Computed values

Formula & Space group & System & Theory & Remark & Result \\
\hline
La$_3$HgO (011) & Imma, no. 74 & - & r2SCAN meta-GGA & - & vacuum work function 3.10 eV \\
SrPb2SnTe4 & P4/mmm & - & r²SCAN+rVV10 & - & volume per atom 34.5 Å³/atom \\
CdSbSe$_2$Cl & C2/m, no. 12 & - & r²SCAN+rVV10 & - & magnetic moment per atom 0.00 μB per atom \\
In$_2$MoO$_6$ & P4$_2$/mnm, no. 136 & - & r2SCAN meta-GGA & - & magnetic moment per atom 0.00 μB per atom \\
Mg2AuInS4 & Cm & (31-1) surface & r2SCAN meta-GGA & perhaps lowered by a distortion & surface energy σ 0.40 J m⁻² \\
MnPd4 & Cmmm & - & r2SCAN meta-GGA & - & density 10.74 g cm⁻³; E$_{compound}$ − E$_{competing}$ phases -2 meV atom⁻¹; cohesive energy 4.23 eV atom⁻¹; density of states at the Fermi level 0.76 per eV per atom \\
Sc3Mo4 & I4/mmm & - & r2SCAN meta-GGA & - & magnetic moment per atom 0.00 μB per atom \\
Mo3Pd2N & P4132 & - & r²SCAN, for the best-conducting or the mean polarisation & - & lowest plasmon excitation energy (polarization-averaged or polarized along the best-conducting direction) 11.60 eV \\
PrSn$_2$ (061) & Cmmm, no. 65 & - & r2SCAN meta-GGA & - & surface energy σ 0.62 J m⁻² \\
SmOCl & P4/nmm & - & HSE06, without spin-orbit coupling & 4f levels left out & calculated bandgap of the photodiode absorber 6.20 eV \\
LaNi$_4$As$_2$ & P4$_2$/mnm, no. 136 & - & r2SCAN meta-GGA & - & enthalpy of formation -0.58 eV atom⁻¹ \\
HfNiSn half-Heusler & - & - & strained cells' stresses (r²SCAN) & - & longitudinal elastic modulus (AMSET input) 256 GPa \\
ThHg$_2$ (10$\bar{1}$2) & P6$_3$/mmc, no. 194 & - & r²SCAN+rVV10 & - & vacuum work function 3.78 eV \\
Sc6MgIr5 & Immm & - & r2SCAN meta-GGA & - & enthalpy of formation -0.96 eV atom⁻¹ \\
CaAg$_2$Al & Pnma, no. 62 & - & r2SCAN meta-GGA & - & enthalpy of formation -0.29 eV atom⁻¹ \\
V2Si & Pnma & - & r2SCAN meta-GGA & - & magnetic moment per atom 0.00 μB per atom \\